At the r2SCAN level, the (010) surface of CaSn2Se3 [C2/m] (12.7 Å film) shows an E<sub>vac</sub> − E<sub>CBM</sub> of 4.32 eV. According to LDA, the (11-20) surface of Ca3SeC3 [P-6m2] (8.1 Å film) has an E<sub>vac</sub> − E<sub>CBM</sub> of 2.61 eV. At the HSE06 level, the (1 0 0) surface of AlMg<sub>2</sub>NaSe<sub>4</sub> [No. 121] (slab thickness = 15.7 Å) shows an E<sub>vac</sub> − E<sub>CBM</sub> of 3.76 eV. According to PBEsol, the (1 1 0) surface of ZnMg<sub>5</sub>O<sub>6</sub> [No. 115] (slab thickness = 4.0 Å) has an E<sub>vac</sub> − E<sub>CBM</sub> of 3.30 eV. According to optB86b-vdW, a two-dimensional crystal of PtSnTiS<sub>6</sub> [No. 8] (1L nanosheet) has an E<sub>vac</sub> − E<sub>CBM</sub> of 5.42 eV. According to r2SCAN, the (0 1 0) surface of InScN<sub>2</sub> [No. 26] (slab thickness = 6.1 Å) has an E<sub>vac</sub> − E<sub>CBM</sub> of 3.84 eV. At the SOGGA level, the (11-20) surface of ScLuLa<sub>2</sub>O<sub>6</sub> [No. 156] (slab thickness = 3.7 Å) shows an E<sub>vac</sub> − E<sub>CBM</sub> of 1.26 eV. According to r2SCAN, a (110) film of B4CO4 (about 12 Å thick (on the ordered crystal's own axes), with Se for the outermost O) has an E<sub>vac</sub> − E<sub>CBM</sub> of 3.63 eV. At the r²SCAN+rVV10 level, the (0 0 1) surface of Ni<sub>4</sub>PdS<sub>8</sub> [No. 216] (slab thickness = 4.7 Å) shows an E<sub>vac</sub> − E<sub>CBM</sub> of 5.43 eV. At the HSE06 level, the (11-20) surface of GaCdAsS [No. 160] (slab thickness = 12.1 Å) shows an E<sub>vac</sub> − E<sub>CBM</sub> of 3.80 eV. According to HSE06+D3, a sheet of HfPt2S2Se4 [C2/m] (2 layers) has an E<sub>vac</sub> − E<sub>CBM</sub> of 4.39 eV. According to HSE06@PBE, the (1 0 1) surface of Ge<sub>2</sub>Si [No. 141] (hydrogen-terminated film, 3.9 Å thick) has an E<sub>vac</sub> − E<sub>CBM</sub> of 2.59 eV. According to MS1, the (001) surface of scheelite LuNbO4 [I41/a] (8.1 Å film) has an E<sub>vac</sub> − E<sub>CBM</sub> of 3.41 eV. According to vdW-DF3-opt1, the (11-20) surface of Zn<sub>2</sub>TlCsSb<sub>2</sub> [No. 164] (slab thickness = 9.0 Å) has an E<sub>vac</sub> − E<sub>CBM</sub> of 2.92 eV. At the HISS level, a slab model of the (110) surface of CdSiSb<sub>2</sub> (~9 Å thick, indexed on the ordered crystal's axes, outermost Sb replaced by As) shows an E<sub>vac</sub> − E<sub>CBM</sub> of 4.33 eV. At the HSE06 level, the (11-20) surface of Ga<sub>5</sub>N<sub>2</sub>As<sub>2</sub>Sb [No. 160] (slab thickness = 3.7 Å) shows an E<sub>vac</sub> − E<sub>CBM</sub> of 3.38 eV. At the r2SCAN level, the (0 1 0) surface of Rb<sub>2</sub>HOCl [No. 11] (slab thickness = 8.8 Å) shows an E<sub>vac</sub> − E<sub>CBM</sub> of 1.05 eV. At the r2SCAN level, the (001) surface of BeAs2 [P21/c] (11.0 Å film) shows an E<sub>vac</sub> − E<sub>CBM</sub> of 4.94 eV. According to PBEsol, the (0 1 0) surface of NiPt<sub>2</sub>Ti<sub>3</sub>Si<sub>3</sub> [No. 44] (slab thickness = 12.2 Å) has an E<sub>vac</sub> − E<sub>CBM</sub> of 4.17 eV. According to HSE12s+SOC, the (1 0 0) surface of perovskite GaLuO<sub>3</sub> [No. 62] (slab thickness = 11.0 Å) has an E<sub>vac</sub> − E<sub>CBM</sub> of 3.06 eV. According to HSE06, the (11-20) surface of Pb3Sn2Se5 [R-3m] (4.3 Å film) has an E<sub>vac</sub> − E<sub>CBM</sub> of 3.15 eV. At the optB88-vdW level, the (11-20) surface of Pt<sub>2</sub>La<sub>2</sub>SbP [No. 156] (slab thickness = 4.4 Å) shows an E<sub>vac</sub> − E<sub>CBM</sub> of 3.15 eV. According to HSE06, a (001) film of CaMgS2 (about 8 Å thick (on the ordered crystal's own axes), with Cd for the outermost Mg) has an E<sub>vac</sub> − E<sub>CBM</sub> of 2.37 eV. According to r²SCAN+rVV10, a sheet of AgCrP2S6 [P2/c] (1 layer) (remark: not the ground state) has an E<sub>vac</sub> − E<sub>CBM</sub> of 4.84 eV.